Q: What does transition-state theory on ωB97M(2)//PBE0-D3(BJ) give for the gas-phase reaction PH2(NiPr2) → PH + HNiPr2 (remark: not checked against measurements; the products need a change of spin)?
A: The lg(k∞/s⁻¹) at T = 200 °C is -10.6, the lg(k∞/s⁻¹) at T = 300 °C is -6.4 and the lg(k∞/s⁻¹) at T = 400 °C is -3.4.

Q: What does transition-state theory on ωB97M-V//r²SCAN+rVV10 with a CCSD(T) cluster correction give for the reaction O-H* + Si(nPr)Cl3 → O-Si(nPr)Cl2* + HCl (first ligand exchange) on a-SiO2 with 4.1 OH/nm² (1.45 nm² slab cell) (remark: r2SCAN+rVV10 missed its lab check on barriers; a higher saddle may lie on the way; one patch of a glass that a learned potential made)?
A: The log₁₀ of the rate of crossing the barrier from the gas, per free site, in s⁻¹, at p = 1 Torr and T = 100 °C is -9.5, the log₁₀ of the rate of crossing the barrier from the gas, per free site, in s⁻¹, at p = 1 Torr and T = 200 °C is -7.8, the log₁₀ of the rate of crossing the barrier from the gas, per free site, in s⁻¹, at p = 1 Torr and T = 300 °C is -6.6, the log₁₀ of the rate of crossing the barrier from the gas, per free site, in s⁻¹, at p = 1 Torr and T = 400 °C is -5.8, the log10 of the rate constant in s⁻¹ from the adsorbed state at 100 °C is -7.3 and the log10 of the rate constant in s⁻¹ from the adsorbed state at 200 °C is -3.3.